Computed values

| compound | space group | theory | remark | enthalpy of mixing ΔH_mix from the I4/mmm end members K2OsO2Cl4 and K2OsO2Br4 [meV per atom] |
|---|---|---|---|---|
| OsK2O2Br3Cl | Fmm2 | r²SCAN | doubtful: the cell and its end members may not have kept one structure | 2.876 |